According to PBEsol on HSE06 geometries, a C-site vacancy adjacent to interstitial H in 3C-SiC in F-43m (0 charge state in 3C, total spin 1/2, near-C_2v symmetry) (remark: another electronic state than HSE06's) has a total carbon spin population of 0.25 electrons, a total hydrogen spin population of 0.01 electrons and a total silicon spin population of 0.74 electrons.

At the PBEsol on HSE06 geometries level, N on C's site next to interstitial H in C in Fd-3m (charge +1, spin 1/2, about C3v symmetry) shows a total carbon spin population of 0.68 electrons, a total hydrogen spin population of 0.13 electrons and a total nitrogen spin population of 0.20 electrons.

At the r2SCAN on HSE06 geometries level, Ge on Si's site next to interstitial C in diamond cubic Si in Fd-3m (charge +1, spin 1/2, about Cs symmetry) (remark: sensitive to the k-mesh) shows a total carbon spin population of 0.53 electrons, a total germanium spin population of 0.00 electrons and a total silicon spin population of 0.47 electrons.